According to PBEsol, orthorhombic ordered Hf0.25Ti0.75O2 in #71 has a theoretical E_gap of 2.02 eV.
At the HSE06 level, monoclinic Ga2PdF8 in #12 shows a theoretical E_gap of 2.79 eV.
At the rev-vdW-DF2 level, monoclinic Sc3Y3P2As3Sb in #8 shows a theoretical E_gap of 0.00 eV.
According to GW (G0W0@PBE), WMoSSe3 in P21/m (at 1.5 GPa) has a theoretical E_gap of 1.13 eV.
At the HSE06 level, BaAg2MnS4 in I222 shows a theoretical E_gap of 0.00 eV.
According to PBEsol, Hf6CrSn2 in P-62m (+1.2% biaxial strain in the (10-10) plane) has a theoretical E_gap of 0.00 eV.
At the r2SCAN level, rhombohedral ZnSnPb5Se7 in #160 shows a theoretical E_gap of 0.48 eV.
At the HSE06 level, rhombohedral Ag6AsPO8 in #146 (biaxially strained by -3% in the (10-10) plane) shows a theoretical E_gap of 1.61 eV.
According to HSE06, Ge2Sn4Se5Te in P3m1 (+4.5% shear strain between [1-100] and [11-20]) has a theoretical E_gap of 0.17 eV.
At the TASK level, tetragonal Cd2GaFe3 in #123 shows a theoretical E_gap of 0.00 eV.
At the HSE06 level, Fr2NiH4 in I4/mmm (on the lattice of Fr2PtH4) shows a theoretical E_gap of 2.42 eV.
At the HSE06 level, monoclinic WNiSe4 in #13 (-1.5% uniaxial deformation along [100]) shows a theoretical E_gap of 0.00 eV.
At the r2SCAN level, HfCrIr6 in P4/mmm (on the lattice of HfCrPt6) shows a theoretical E_gap of 0.00 eV.
At the PBEsol level, monoclinic Sr6AsP2At3 in #15 shows a theoretical E_gap of 1.49 eV.
At the HSE06 level, trigonal NiCs2TeO6 in #164 (under 12 GPa pressure) shows a theoretical E_gap of 3.23 eV.
At the r²SCAN+SOC level, NbS2 in R-3m shows a theoretical E_gap of 0.00 eV. When NbS2 (2H, P63/mmc) is measured, the band gap is 0 eV (a metal, no gap).
At the r²SCAN+D3(BJ) level, trigonal ordered Ga0.875Al0.125Te0.125Se0.875 in #156 (under 1 GPa pressure) shows a theoretical E_gap of 1.01 eV.
According to r2SCAN, B2 cobalt monosilicide (-1% uniaxial deformation along [111]) has a theoretical E_gap of 0.00 eV.
At the LDA level, tetragonal InAgIrMg in #131 shows a theoretical E_gap of 0.00 eV.
At the HSE06 level, trigonal Al3In3Sb2As4 in #156 shows a theoretical E_gap of 0.83 eV.
At the PBEsol level, Au3NbS3Se in R3m (on the lattice of Ag3NbS3Se) shows a theoretical E_gap of 0.37 eV.
At the HSE06 level, trigonal SnGe2STe2 in #164 (under 1 GPa pressure) shows a theoretical E_gap of 0.00 eV.
According to DD-RSH-CAM, trigonal Zn4SnMgO6 in #143 has a theoretical E_gap of 3.34 eV.
According to PBEsol+D3, orthorhombic CH4N2O in #18 has a theoretical E_gap of 5.08 eV.